Computed values

Crystal  Case  Theory  Remark  Result
Si dangling bond with two Si and one O back bonds near the Si(001)/HfO2 interface  0.4 Å into the Si from interface 1, the upper (001) face of Si against HfO2, total charge 0, reaction: Si-H → bare Si + H in a nearby bond  r²SCAN + harmonic transition-state theory  one path at one site in one model; the products have a lower arrangement; only H's modes are counted, with one too many at the saddle; no tunnelling; the same calculation in HSE06 missed its lab check  factor by which the reverse reaction is faster with hydrogen than with deuterium at 125 °C 1.1; factor by which the reverse reaction is faster with hydrogen than with deuterium at 400 °C 1.0
Ge_2Si≡Ge• near SiO2 on relaxed Si0.25Ge0.75(001)  0.5 Å into the Si0.25Ge0.75 from interface 2, total charge 0, reaction: Ge-H + H2O → Ge-OH + H2  r²SCAN + harmonic transition-state theory  one path at one site in one model; the products have a lower arrangement; only H's modes are counted; no tunnelling; not checked against measurements  factor by which the reverse reaction is faster with hydrogen than with deuterium at 125 °C 3.1; factor by which the reverse reaction is faster with hydrogen than with deuterium at 400 °C 2.3
an O vacancy near the interface of amorphous HfO2 on amorphous SiO2  5.6 Å into the amorphous HfO2 from interface 2, total charge +1, reaction: H in the O vacancy → the vacancy + H on a nearby anion  r²SCAN + harmonic transition-state theory  one path at one site in one model; the products have a lower arrangement; only H's modes are counted; no tunnelling; not checked against measurements  factor by which the reverse reaction is faster with hydrogen than with deuterium at 125 °C 3.1; factor by which the reverse reaction is faster with hydrogen than with deuterium at 400 °C 2.2
O vacancy near the interface of SiO2 on a Si0.5Ge0.5(001) layer strained to the Si lattice  5.7 Å into the amorphous SiO2 from interface 1, total charge +1, reaction: Si-H-Si → Si-Si + H on a nearby anion  r²SCAN + harmonic transition-state theory  one path at one site in one model; the products have a lower arrangement; only H's modes are counted; no tunnelling; not checked against measurements  factor by which the reverse reaction is faster with hydrogen than with deuterium at 125 °C 3.7; factor by which the reverse reaction is faster with hydrogen than with deuterium at 400 °C 2.2
Ge dangling bond with two Ge and one O back bonds near the Ge(001)/SiO2 interface  0.6 Å into the Ge from interface 1, total charge 0, reaction: Ge• + HCl → Ge-Cl + H  r²SCAN + harmonic transition-state theory  one path at one site in one model; a route with other bond changes is lower; the released atom ends up bonded, not free; an end point may not be fully relaxed; may include a change elsewhere in the stack; more than one step, with one saddle converged; only H's modes are counted; no tunnelling; not checked against measurements  factor by which the reverse reaction is faster with hydrogen than with deuterium at 125 °C 2.6; factor by which the reverse reaction is faster with hydrogen than with deuterium at 400 °C 1.9
unsaturated bond on a Ga atom bonded to three As atoms, close to the interface of HfO2 on GaAs(110)  1.0 Å into the GaAs from interface 1, the upper (110) face of GaAs against HfO2, total charge 0, reaction: Ga• + H2O → Ga-OH + H  r²SCAN + harmonic transition-state theory  one path at one site in one model; the released atom ends up bonded, not free; may include a change elsewhere in the stack; only H's modes are counted; no tunnelling; not checked against measurements  factor by which the reverse reaction is faster with hydrogen than with deuterium at 125 °C 1.6; factor by which the reverse reaction is faster with hydrogen than with deuterium at 400 °C 1.5
a C dangling bond (backed by three Si) near the interface of SiO2 on the polar faces of 4H-SiC (model 3)  0.7 Å into the 4H-SiC from interface 2, the C face, (000-1), of 4H-SiC against SiO2, total charge 0, reaction: C• + H2 → C-H + H  r²SCAN + harmonic transition-state theory  one path at one site in one model; only H's modes are counted; no tunnelling; the same calculation in HSE06 missed its lab check  factor by which the reverse reaction is faster with hydrogen than with deuterium at 125 °C 2.8